DFT results

Crystal, Case, Theory, Remark, ²⁷Al quadrupolar coupling constant [MHz], Voronoi spin population of the atom [electrons]
AlN, "complex formed by O on the N site and S on the N site, charge +1, spin 1/2, about C1 symmetry, nucleus: Al with 3 N at 1.88 to 1.91 Å and 1 O at 2.04 Å, 2.69 Å from the atom with the most spin", PBEsol on HSE06 geometries, this charge is never the stable one, 11.4, 0.154